With r²SCAN, we obtain for rhombohedral CsNaCu$_{6}$S$_{4}$ (R3m) an ε$_{elec}$ from r2SCAN of 4.82.
With r²SCAN, we obtain for defect chalcopyrite HgGa$_{2}$Se$_{4}$ an ε$_{elec}$ from r2SCAN of 7.61.
Calculations on rhombohedral Tl$_{2}$PbTe$_{2}$ (R$\bar{3}$m) with r²SCAN yield an ε$_{elec}$ from r2SCAN of 18.18.
Calculations on NaLi2AlF6 (R3) with r²SCAN yield an ε$_{elec}$ from r2SCAN of 1.89.
With r²SCAN, we obtain for Cs3TaS4 (Pnma) an ε$_{elec}$ from r2SCAN of 3.49.
Calculations on monoclinic Si$_{2}$SeS$_{3}$ (C2) with r²SCAN yield an ε$_{elec}$ from r2SCAN of 5.07.
Calculations on monoclinic PdSeO$_{3}$ (P2$_{1}$/m) with r²SCAN yield an ε$_{elec}$ from r2SCAN of 4.82.
With r²SCAN, we obtain for tetragonal Rb$_{3}$CuC$_{4}$ (I4/mmm) an ε$_{elec}$ from r2SCAN of 2.67.
Calculations on Cs2CuRhBr6 (Fm-3m) with r²SCAN yield an ε$_{elec}$ from r2SCAN of 9.33.
With r²SCAN, we obtain for orthorhombic Si$_{3}$O$_{4}$F$_{4}$ (P2$_{1}$2$_{1}$2$_{1}$) an ε$_{elec}$ from r2SCAN of 1.93.
Calculations on tetragonal Li$_{4}$Cu$_{2}$Se$_{3}$ (I4/mmm) with r²SCAN yield an ε$_{elec}$ from r2SCAN of 5.64.
Calculations on tetragonal Na$_{2}$PdH$_{4}$ (P4/mmm) with r²SCAN yield an ε$_{elec}$ from r2SCAN of 4.79.
With r²SCAN, we obtain for cubic NaScSe$_{2}$ (Fd$\bar{3}$m) an ε$_{elec}$ from r2SCAN of 6.41.
Calculations on tetragonal Tl$_{2}$ZnBr$_{4}$ (P4$_{2}$/nnm) with r²SCAN yield an ε$_{elec}$ from r2SCAN of 4.42.
Calculations on monoclinic K$_{4}$HgO$_{3}$ (C2/m) with r²SCAN yield an ε$_{elec}$ from r2SCAN of 3.12.
Calculations on baryte (BaSO$_{4}$) with r²SCAN yield an ε$_{elec}$ from r2SCAN of 2.70.
With r²SCAN, we obtain for hexagonal CsLiSO$_{4}$ (P6$_{3}$) an ε$_{elec}$ from r2SCAN of 2.32.
With r²SCAN, we obtain for LiBe(SO4)F (C2221) an ε$_{elec}$ from r2SCAN of 2.13.
With r²SCAN, we obtain for Li2CuPO4 (Pmn21) an ε$_{elec}$ from r2SCAN of 3.03.
Calculations on monoclinic LiGaW$_{2}$O$_{8}$ (P2/c) with r²SCAN yield an ε$_{elec}$ from r2SCAN of 4.40.
Calculations on MgZnTiO4 (P4322) with r²SCAN yield an ε$_{elec}$ from r2SCAN of 4.38.
Calculations on hexagonal NaLa$_{2}$(CO$_{3}$)$_{3}$F (P$\bar{6}$m2) with r²SCAN yield an ε$_{elec}$ from r2SCAN of 2.98.
Calculations on orthorhombic RbPaF$_{6}$ (Cmme) with r²SCAN yield an ε$_{elec}$ from r2SCAN of 2.23.
With r²SCAN, we obtain for Ba3HfSn2O9 (P-3m1) an ε$_{elec}$ from r2SCAN of 4.23.
Calculations on monoclinic NaSbS$_{2}$ with r²SCAN yield an ε$_{elec}$ from r2SCAN of 7.01.
With r²SCAN, we obtain for K2Li4Te3 (P4/nmm) an ε$_{elec}$ from r2SCAN of 4.23.
Calculations on RbF·2H2O (I4/mcm) with r²SCAN yield an ε$_{elec}$ from r2SCAN of 2.12.
With r²SCAN, we obtain for tetragonal NaSi$_{2}$BO$_{6}$ (I$\bar{4}$) an ε$_{elec}$ from r2SCAN of 2.39.
Calculations on triclinic Sr$_{3}$P$_{4}$O$_{13}$ (P1) with r²SCAN yield an ε$_{elec}$ from r2SCAN of 2.55.
Calculations on orthorhombic ZnGeF$_{6}$ (Pnn2) with r²SCAN yield an ε$_{elec}$ from r2SCAN of 2.05.
Calculations on tetragonal CsAl(CN$_{2}$)$_{2}$ (I4/mcm) with r²SCAN yield an ε$_{elec}$ from r2SCAN of 2.67.
Calculations on NaCl-type CaSe with r²SCAN yield an ε$_{elec}$ from r2SCAN of 5.11. Experiment gives CaSe (Fm-3m) an electronic permittivity of 5.1 (rock-salt).